crystal & space group & system & functional & lattice constant a [Å] & b-axis length [Å] & lattice parameter c [Å] & ⟨d⟩ from the doped site to its 4 NNs [Å] & relative change in mean atomic volume [%] \\
\hline
Al2In2Ba & #44 & Si replacing Al (4-fold site), x_Si = 25% & PBEsol & 4.826 & 4.781 & 11.19 & 2.776 & -0.701 \\